Computed values

Crystal & System & Method & Remark & Result \\
\hline
isolated Hf atom adsorbed on the clean α-Al$_{2}$O$_{3}$(0001) surface & - & r²SCAN+rVV10 & - & adatom–O bond length (shortest) at the lowest-barrier diffusion transition state 1.99 Å; transition-state height above the clean surface's topmost atom, for the lowest-barrier hop 1.55 Å; q$_{Bader}$ at the saddle point of the easiest hop 0.83 e; Hirshfeld spin moment (absolute value) of the diffusing adatom at the top of the lowest hopping barrier 0.61 μ_B \\
amorphous In-Zn oxide (In:Zn = 1:1) & O atom (bonded to 2 In and 2 Zn; 3.25 Å from the defect) at an O vacancy (charge +2; the missing O was bonded to 2 In and 2 Zn; nearest metals In at 2.1 Å, In at 2.2 Å, Zn at 2.4 Å, Zn at 2.7 Å and Zn at 3.3 Å) & HSE06 on r²SCAN geometries & such values missed their lab check; a learned potential made the glass & ¹⁷O quadrupolar coupling constant C_Q -2.35 MHz \\
bond cleavage in BH$_{3}$* to yield BH$_{2}$* and H* on Ir(111) with an acetylacetonate adlayer of 1.9 ligands nm⁻² & 1.61 nm² cell, acac: acetylacetonate & rev-vdW-DF2 & this method missed its lab check on clean surfaces' barriers; the saddle is mainly another motion than the bond's breaking; further bonds break past the saddle & activation energy from the adsorbed reactant 0.04 eV; reverse barrier height, E$_{b}$,rev, from products at infinite separation on the surface 0.04 eV \\
reaction NiCp2(g) + 20 H2O(g) → Ni(s) + 10 CO2(g) + 25 H2(g) & - & ωB97M(2) with measured sublimation enthalpies & the same calculation in ωB97M-V missed its lab check & Δ$_{r}$H(298 K) 6.53 eV \\